Computed values

amorphous InGaZnO4 with a low mass density of 5.24 g cm⁻³, O atom (bonded to 1 In, 1 Ga and 1 Zn at 1.82 to 2.14 Å), quenched structure 6, no defects by HSE06 on r2SCAN geometries (remark: such values missed their lab check; a learned potential made the glass) -> quadrupole coupling C_Q of ¹⁷O 5.46 MHz